When the point defect Mn_In in InAl7N8 (Cm, no. 8) (an ordered alloy, with the pure elements as reservoirs) is calculated with rev-vdW-DF2 with HSE06 band edges (remark: not checked against measurements), the formation energy for E_F in the middle of the band gap is -0.25 eV and the q minimizing the formation energy E_f(q) at E_F = E_g/2 above the VBM is 0.00 e.

We ran rev-vdW-DF2 with HSE06 band edges on the point defect Re_Zn in ordered inverse spinel Zn2SnO4 (P4122, no. 91) (on the 4a site with 6 O neighbours at a mean 2.13 Å, with the pure elements as reservoirs) (remark: not checked against measurements) and found that its formation energy for E_F in the middle of the band gap is 0.40 eV and its q minimizing the formation energy E_f(q) at E_F = E_g/2 above the VBM is 2 e.

We ran r²SCAN with HSE06 band edges on the point defect Ta_Al in Al8SbAs7 (F-43m, no. 216) (an ordered alloy, on the 16e site with 4 As neighbours at a mean 2.48 Å, with the pure elements as reservoirs) (remark: not checked against measurements) and found that its formation energy for E_F in the middle of the band gap is 2.66 eV and its q minimizing the formation energy E_f(q) at E_F = E_g/2 above the VBM is 0.00 e.

When Be on In's site in InAl3P4 (P-43m) (an ordered alloy, with the pure elements as reservoirs) is calculated with rev-vdW-DF2 with HSE06 band edges (remark: not checked against measurements), the formation energy for E_F in the middle of the band gap is -0.14 eV and the q minimizing the formation energy E_f(q) at E_F = E_g/2 above the VBM is -1 e.

We ran r²SCAN with HSE06 band edges on the point defect Pt_Si in hafnon (HfSiO4) (with the pure elements as reservoirs) (remark: not checked against measurements) and found that its formation energy for E_F in the middle of the band gap is 10.83 eV and its q minimizing the formation energy E_f(q) at E_F = E_g/2 above the VBM is -1 e.

When the point defect Fe_i in GaAlSb2 (P-4m2, no. 115) (an ordered alloy, with the pure elements as reservoirs) is calculated with rev-vdW-DF2 with HSE06 band edges (remark: a lower state may be missing; not checked against measurements), the formation energy for E_F in the middle of the band gap is 2.22 eV and the q minimizing the formation energy E_f(q) at E_F = E_g/2 above the VBM is 1 e.

We ran r²SCAN with HSE06 band edges on the point defect Sr_Mg in MgAl2O4 spinel (with the pure elements as reservoirs) (remark: not checked against measurements) and found that its formation energy for E_F in the middle of the band gap is 2.26 eV and its q minimizing the formation energy E_f(q) at E_F = E_g/2 above the VBM is 0.00 e.

When Nb on In's site in zinc-blende InSb (F-43m) (with the pure elements as reservoirs) is calculated with r²SCAN+rVV10 with HSE06 band edges (remark: an unsure finite-size correction; not checked against measurements), the formation energy for E_F in the middle of the band gap is 1.90 eV and the q minimizing the formation energy E_f(q) at E_F = E_g/2 above the VBM is 0.00 e.

When interstitial K in Ga3AlP4 (P-43m) (an ordered alloy, with the pure elements as reservoirs) is calculated with HSE (remark: a lower state may be missing; not checked against measurements), the formation energy for E_F in the middle of the band gap is 3.74 eV, the q minimizing the formation energy E_f(q) at E_F = E_g/2 above the VBM is 1 e and the energy of formation for net charge +1 with the electron chemical potential at the VBM is 2.60 eV.

We ran rev-vdW-DF2 with HSE06 band edges on the point defect Mo_i in rhombohedral Bi2Te3 (with the pure elements as reservoirs) (remark: a lower state may be missing; not checked against measurements) and found that its formation energy for E_F in the middle of the band gap is 2.08 eV and its q minimizing the formation energy E_f(q) at E_F = E_g/2 above the VBM is 3 e.

When the point defect Pd_i in B4C (Cm, no. 8) (with the pure elements as reservoirs) is calculated with rev-vdW-DF2 with HSE06 band edges (remark: a lower state may be missing; not checked against measurements), the formation energy for E_F in the middle of the band gap is 5.41 eV and the q minimizing the formation energy E_f(q) at E_F = E_g/2 above the VBM is 0.00 e.

When the point defect W_Cd in Mg3CdTe4 (P-43m, no. 215) (an ordered alloy, with the pure elements as reservoirs) is calculated with HSE (remark: a hybrid suits this metal reservoir poorly; not checked against measurements), the formation energy for E_F in the middle of the band gap is 4.52 eV, the q minimizing the formation energy E_f(q) at E_F = E_g/2 above the VBM is 1 e, the energy of formation for net charge +2 with the electron chemical potential at the VBM is 2.31 eV, the energy of formation for net charge +1 with the electron chemical potential at the VBM is 3.14 eV, the energy of formation for net charge 0 with the electron chemical potential at the VBM is 4.54 eV and the energy of formation for net charge -1 with the electron chemical potential at the VBM is 7.09 eV.